1. TiSi11N16 [Pm]: HSE energy of formation -1.2 eV per atom